Computed values

Calculations on a defect pair of nitrogen at the oxygen position and an oxygen vacancy in monoclinic hafnium oxide (on O bonded to 3 Hf at 2.08 Å on average and O bonded to 3 Hf at 2.08 Å on average, magnetization 1 μB per cell at charge +2 and 0 μB per cell at charge +1, not the lowest-energy form at charge +1) with DD-r²SCAN (remark: one charge is never the lowest (negative U); such barriers missed their lab check, and real ones can be far lower) yield an electron capture barrier E_b (classical, CCD, initial charge state q = +2) of 1.91 eV and a ΔE_b for e⁻ capture (Marcus), initial charge state +2 of 1.72 eV.